Calculated properties

MACE-MPA-0 (machine-learned potential) run on rhombohedral Y2Sc2GaN5 (R3m, No. 160) finished: shear modulus (Hill average) = 97.58 GPa, Young's modulus (Hill average) = 247.4 GPa, elastic constant C11 = 328.2 GPa, elastic constant C12 = 115.3 GPa, elastic constant C13 = 90.23 GPa, elastic constant C33 = 351.2 GPa